Simulation summary

[RPBE on r²SCAN geometries] VN (vanadium nitride) (P-6m2), palladium diffusion by exchange with a vacancy, V-site substitutional–vacancy pair, vacancy also on the V site (remark: the same calculation in r2SCAN missed its lab check; a structure wasn't relaxed in its final electronic state): Ea for diffusion at constant cv = 2.14 eV
[DD-r²SCAN] 4H-SiC (P63mc), Ga on Si's site next to interstitial H, on the quasi-cubic site of Si, net spin 1 μB at charge -1 and 0 μB at charge -2 (remark: one charge is never the lowest (negative U); the pair isn't bound at some charges): total mass-weighted distortion ΔQ (-1/-2) = 1.14 amu^½ Å, peak atomic displacement for the -1/-2 charge-state pair = 0.22 angstrom
[r²SCAN+rVV10] a shorted capacitor of polar (Pca21) ZrO2 (111) between Ru(0001) electrodes, 6 cation planes thick, hcp Ru strained to fit the film, abrupt single-domain model, polarization counted from cubic fluorite, with 1/2 O removed and 1/2 N added for each outermost cation at its top interface, polarized toward the top interface, planes counted from the interface that the polarization points away from (remark: not checked against measurements): out-of-plane polar cation–anion displacement δz in cation plane 1 = 0.14 angstrom, out-of-plane polar cation–anion displacement δz in cation plane 2 = 0.17 angstrom, out-of-plane polar cation–anion displacement δz in cation plane 3 = 0.16 angstrom, out-of-plane polar cation–anion displacement δz in cation plane 4 = 0.16 angstrom, out-of-plane polar cation–anion displacement δz in cation plane 5 = 0.16 angstrom
[r²SCAN + harmonic transition-state theory] an O vacancy near the interface of Si4O5N2 on Si(001), 1.3 Å into the Si from interface 2, total charge 0, reaction: Si-Si + H2 → Si-H + H-Si (remark: one path at one site in one model; only H's modes are counted; no tunnelling; not checked against measurements): deuterium kinetic isotope effect (kH/kD) on the forward rate constant at 125 °C = 2.6, deuterium kinetic isotope effect (kH/kD) on the forward rate constant at 400 °C = 2.2, reverse H/D kinetic isotope effect at 125 °C = 2.5, reverse H/D kinetic isotope effect at 400 °C = 1.9